[DD-r2SCAN] HfO2 (Pca21), Sr on Hf's site next to Ta on Hf's site, in its lowest form at each charge (remark: not checked against measurements): minimum principal component of the elastic dipole tensor, charge state -1, Fermi level at the valence band maximum (positive for expansion) = 12.2 eV, elastic dipole P_mid (intermediate eigenvalue, positive for outward expansion of the crystal), charge -1, EF = VBM = 13.7 eV, most positive principal value of the elastic dipole tensor for charge state -1, Fermi level pinned at the VBM (positive for an expansive defect) = 21.9 eV
[DD-r2SCAN] HfZrO4 (Pc), missing O atom paired with Ta replacing Hf, ordered alloy, lowest-energy configuration for each charge state (remark: not checked against measurements): minimum principal component of the elastic dipole tensor, charge state +1, Fermi level at the valence band maximum (positive for expansion) = -10.9 eV, elastic dipole P_mid (intermediate eigenvalue, positive for outward expansion of the crystal), charge +1, EF = VBM = -8.7 eV, most positive principal value of the elastic dipole tensor for charge state +1, Fermi level pinned at the VBM (positive for an expansive defect) = -2.7 eV
[r2SCAN] corundum (Al2O3), Cl replacing O paired with C replacing O, ground-state configuration in each charge state (remark: not checked against measurements): minimum principal component of the elastic dipole tensor, charge state +1, Fermi level at the valence band maximum (positive for expansion) = 14.6 eV, elastic dipole P_mid (intermediate eigenvalue, positive for outward expansion of the crystal), charge +1, EF = VBM = 25.0 eV, most positive principal value of the elastic dipole tensor for charge state +1, Fermi level pinned at the VBM (positive for an expansive defect) = 39.0 eV
[HSE06] alpha-quartz SiO2 (P3221), C replacing Si paired with C replacing Si, ground-state configuration in each charge state (remark: depends on the cell's size; the pair may not be bound; not checked against measurements): lowest eigenvalue of the elastic dipole tensor in charge state 0 (positive for lattice expansion) = -16.1 eV, second-largest principal component of the elastic dipole tensor for charge state 0 (positive if the defect expands the lattice) = -14.4 eV, largest principal value of the elastic dipole tensor in charge state 0 (positive for lattice expansion) = -8.9 eV